Computed values

Within MACE-MPA-0 (machine-learned potential), NiPtAu$_8$ (P4/m, No. 83) is found to have an E$_{form}$ of 0.0 eV/atom.